First-principles data

Formula  Symmetry  Case  Theory  Remark  Result  lab value
Sr5Au2O8  I4/mmm, tetragonal  Na atom occupying a Sr lattice site  r2SCAN, against HSE06's band edges  -  defect's deepest level, from the nearer band edge 0.53 eV; dopant acceptor level above the valence-band top 0.53 eV  -
zinc blende MgO  -  -  r2SCAN+rVV10  -  bulk modulus 127 GPa  MgO (magnesiowustite): bulk modulus 160 GPa (isothermal)
BaV8O21  P-1, triclinic  -  r2SCAN+U  -  shear modulus 37 GPa; Young's modulus 95 GPa  -
Ga2AlAsTe3  Cm, monoclinic  -  r2SCAN+rVV10  no self-trapped carrier was found  hole self-trapping energy 0.00 eV  -
Sc2InC MAX phase  -  -  GGA-PBEsol  -  volume 18.1 Å³ per atom  -
YSb3Te6  R3m, rhombohedral  -  r2SCAN+rVV10  -  formation energy -0.50 eV per atom  -
YAuO2  R-3m, rhombohedral  -  r2SCAN meta-GGA  -  bulk modulus 125 GPa  -
Ba2ZnSb2  Ibam, orthorhombic  -  HSE06 hybrid DFT  -  computed least direct gap 0.99 eV  -